Computed values

transition-state theory on r²SCAN+rVV10 predicts that the Zn monomer at an A step (square microfacet) on Au(111) (remark: this method missed its lab check on barriers; only a scale, as the barrier is under 3 kT) has a k_hop,down per path (T = 400 °C) of 1.5e+11 s⁻¹.
transition-state theory on r²SCAN+rVV10 gives In/Zn(0001) (single adatom, B step, triangular microfacet) (remark: this method missed its lab check on barriers) a k_hop,down per path (T = 25 °C) of 5e+08 s⁻¹, a k_hop,down per path (T = 100 °C) of 2.2e+09 s⁻¹, a k_hop,down per path (T = 250 °C) of 1.2e+10 s⁻¹ and a k_hop,down per path (T = 400 °C) of 3e+10 s⁻¹.
transition-state theory on RPBE with PBEsol's prefactor predicts that Bi/V(110), single adatom at a close-packed step (remark: the same calculation in r2SCAN+rVV10 missed its lab check on barriers; the adatom is metastable, as it's lower once it enters or rearranges the surface) has a k_hop,down per path (T = 25 °C) of 0.00071 s⁻¹, a k_hop,down per path (T = 100 °C) of 0.86 s⁻¹, a k_hop,down per path (T = 250 °C) of 2800 s⁻¹ and a k_hop,down per path (T = 400 °C) of 250000 s⁻¹.
transition-state theory on RPBE with PBEsol's prefactor gives the Ag monomer at an A step (square microfacet) on Pt(111) (remark: the same calculation in r2SCAN+rVV10 missed its lab check on barriers) a k_hop,down per path (T = 25 °C) of 5.2e+09 s⁻¹, a k_hop,down per path (T = 100 °C) of 1.6e+10 s⁻¹ and a k_hop,down per path (T = 250 °C) of 5.9e+10 s⁻¹.
transition-state theory on RPBE with r²SCAN+rVV10's prefactor predicts that the Ti monomer at an A step (square microfacet) on Cu(111) (remark: the same calculation in r2SCAN+rVV10 missed its lab check on barriers; the adatom is metastable, as it's lower once it enters or rearranges the surface) has a k_hop,down per path (T = 25 °C) of 0.027 s⁻¹, a k_hop,down per path (T = 100 °C) of 16 s⁻¹, a k_hop,down per path (T = 250 °C) of 23000 s⁻¹ and a k_hop,down per path (T = 400 °C) of 1.3e+06 s⁻¹.
transition-state theory on r²SCAN+rVV10 gives a single Pd adatom at an A step (with a square microfacet) of Ir(111) (remark: this method missed its lab check on barriers) a k_hop,down per path (T = 25 °C) of 11000 s⁻¹, a k_hop,down per path (T = 100 °C) of 510000 s⁻¹, a k_hop,down per path (T = 250 °C) of 3.9e+07 s⁻¹ and a k_hop,down per path (T = 400 °C) of 4.3e+08 s⁻¹.